First-principles data

1. braggite PdPt3S4, phosphorus replacing sulfur, 1/16 substitution: B1WC (remark: doubtful) net μ_spin per cell 0.250 Bohr magnetons, largest single-site spin moment (m_max) 0.067 Bohr magnetons
2. NbAs2 (niobium diarsenide) (space group C2/m), iron replacing arsenic (8-fold site), 1/24 substitution: r2SCAN0 net μ_spin per cell 1 Bohr magnetons, largest single-site spin moment (m_max) 3.270 Bohr magnetons
3. cubic barium zirconate, silicon replacing oxygen, x_Si = 4.17%: r2SCAN net μ_spin per cell 2 Bohr magnetons
4. In4Al2PAs5 (space group P3m1), neutral vacancy on the arsenic sublattice (site 2 of 5), 36-atom simulation cell: PBEsol (remark: doubtful) net μ_spin per cell 0.250 Bohr magnetons, largest single-site spin moment (m_max) 0.014 Bohr magnetons
5. WCl4 (tungsten tetrachloride) (space group C2/m), neutral interstitial chlorine, 40-atom simulation cell: r2SCAN net μ_spin per cell 1 Bohr magnetons, largest single-site spin moment (m_max) 0.278 Bohr magnetons
6. Mg2HgS3 (space group Fdd2), antimony replacing mercury, 1/4 substitution: r2SCAN+D3(BJ)-ATM net μ_spin per cell 1 Bohr magnetons, largest single-site spin moment (m_max) 0.312 Bohr magnetons
7. KNa2LaCl6 (space group R3), Mg substituting for Na (site 1 of 2), 1 in 6: PBEsol (remark: doubtful: the moment doesn't fit the electron count, so bands are partly filled on this k-mesh) net μ_spin per cell 0.814 Bohr magnetons, largest single-site spin moment (m_max) 0.297 Bohr magnetons
8. double perovskite LiLa2RuO6, neutral lanthanum antisite on the ruthenium site, 40-atom simulation cell: BLYP (remark: not the ground state) net μ_spin per cell 7 Bohr magnetons, largest single-site spin moment (m_max) 1.504 Bohr magnetons
9. ordered ZnSe0.25Te0.75 (space group P3m1), neutral interstitial zinc, 32-atom simulation cell: r2SCAN (remark: doubtful) net μ_spin per cell 0.111 Bohr magnetons, largest single-site spin moment (m_max) 0.037 Bohr magnetons
10. NbOBrI2 (space group C2/m), molybdenum replacing niobium, 1/6 substitution: TASK net μ_spin per cell 0.997 Bohr magnetons, largest single-site spin moment (m_max) 0.994 Bohr magnetons
11. SnS2 (space group R-3m), Ta substituting for Sn (site 2 of 2), 1 in 12: LDA (remark: doubtful: the moment doesn't fit the electron count, so bands are partly filled on this k-mesh) net μ_spin per cell 0.556 Bohr magnetons, largest single-site spin moment (m_max) 0.141 Bohr magnetons
12. CuHgF5 (space group P-1), neutral vacancy on the mercury sublattice, 28-atom simulation cell: PBEsol net μ_spin per cell 0.000 Bohr magnetons, largest single-site spin moment (m_max) 0.759 Bohr magnetons